According to PBE+D3(BJ), SnH₄ (space group Pban, no. 50) has a density of 2.559 g/cm³, a mean distance to the nearest neighbour of 1.720 Å and a mean distance from the H site to its first shell of neighbours of 2.080 Å. According to SevenNet-l3i5 (machine-learned potential), FeCoNi (space group I4mm) has a lowest optical phonon at the zone centre (negative if imaginary) of 223.7 cm⁻¹.